First-principles data

Q: What does a search for surface states (r2SCAN+rVV10) give for Ag2SiS3 (space group P2_1/c)?
A: The theoretical band gap narrowing due to unoccupied surface states is 0.00 eV, the theoretical extent of occupied surface states into the band gap is 0.00 eV and the theoretical portion of the bandgap spanned by surface states is 0.00 eV.

Task: estimate the a search for surface states (r2SCAN+rVV10) result for Ag2BeSiTe4 (space group I-4).
Answer: theoretical band gap narrowing due to unoccupied surface states 0.63 eV, theoretical extent of occupied surface states into the band gap 0.12 eV and theoretical portion of the bandgap spanned by surface states 0.75 eV

Q: What does a search for surface states (r2SCAN) give for Ca2SiO4 (space group Pbam) (remark: a learned potential puts a cut that couldn't be used 0.34 J/m² lower; the crystal distorts in a learned potential)?
A: The theoretical band gap narrowing due to unoccupied surface states is 2.51 eV, the theoretical extent of occupied surface states into the band gap is 0.00 eV and the theoretical portion of the bandgap spanned by surface states is 2.51 eV.

Task: estimate the a search for surface states (r2SCAN) result for Ag2ZnSnS4 (space group I-42m).
Answer: theoretical band gap narrowing due to unoccupied surface states 0.00 eV, theoretical extent of occupied surface states into the band gap 0.00 eV and theoretical portion of the bandgap spanned by surface states 0.00 eV

Task: estimate the a search for surface states (r2SCAN+rVV10) result for BaTe3 (space group P-42_1m).
Answer: theoretical band gap narrowing due to unoccupied surface states 0.00 eV, theoretical extent of occupied surface states into the band gap 0.15 eV and theoretical portion of the bandgap spanned by surface states 0.15 eV

Q: What does a search for surface states (r2SCAN) give for orthorhombic YInO3 (remark: may differ on a face or cut of like energy)?
A: The theoretical band gap narrowing due to unoccupied surface states is 0.37 eV, the theoretical extent of occupied surface states into the band gap is 0.43 eV and the theoretical portion of the bandgap spanned by surface states is 0.81 eV.

Task: estimate the a search for surface states (r2SCAN) result for CdGaSbTe (space group R3m) (remark: may differ on a face or cut of like energy; a narrow gap among heavy atoms, without spin-orbit coupling).
Answer: theoretical band gap narrowing due to unoccupied surface states 0.00 eV, theoretical extent of occupied surface states into the band gap 0.00 eV and theoretical portion of the bandgap spanned by surface states 0.00 eV

Task: estimate the a search for surface states (r2SCAN) result for CdGeN2 (space group Pna21) (remark: may differ on a face or cut of like energy).
Answer: theoretical band gap narrowing due to unoccupied surface states 0.00 eV, theoretical extent of occupied surface states into the band gap 0.59 eV and theoretical portion of the bandgap spanned by surface states 0.59 eV

Q: What does a search for surface states (r2SCAN+rVV10) give for CdAlSbTe (space group R3m)?
A: The theoretical band gap narrowing due to unoccupied surface states is 0.04 eV, the theoretical extent of occupied surface states into the band gap is 0.00 eV and the theoretical portion of the bandgap spanned by surface states is 0.04 eV.

Q: What does a search for surface states (r2SCAN) give for fergusonite LaNbO4 (space group C2/c)?
A: The theoretical band gap narrowing due to unoccupied surface states is 0.01 eV, the theoretical extent of occupied surface states into the band gap is 0.01 eV and the theoretical portion of the bandgap spanned by surface states is 0.02 eV.

Task: estimate the a search for surface states (r2SCAN) result for InGa3N4 (space group Cm) (remark: may differ on a face or cut of like energy).
Answer: theoretical band gap narrowing due to unoccupied surface states 0.22 eV, theoretical extent of occupied surface states into the band gap 0.48 eV and theoretical portion of the bandgap spanned by surface states 0.70 eV